DFT results

crystal	system	theory	remark	isotropic ¹⁷O hyperfine constant a_iso [MHz]	oxygen-17 principal hyperfine parameter A of smallest magnitude [MHz]	principal ¹⁷O HFCC (middle in magnitude) [MHz]	principal ¹⁷O hyperfine coupling constant of largest magnitude [MHz]
amorphous Ga-Zn oxide (Ga:Zn = 1:5)	O atom (neighbours Zn at 1.95 Å (which has 4 O), Zn at 1.96 Å (3 O), Zn at 2.00 Å (3 O), Zn at 2.02 Å (4 O); 2.86 Å from the defect) at an O vacancy holding one H (charge 0; as H on metal; the missing O was bonded to 5 Zn; nearest metals Zn at 2.0 Å, Zn at 2.2 Å, Zn at 2.2 Å, Zn at 2.4 Å and Zn at 2.5 Å)	LAK on r²SCAN geometries	not checked against measurements; a learned potential made the glass; it may ionize in a larger cell; this form is never the stable one in HSE06	-82.0	-76.0	-77.0	-93.0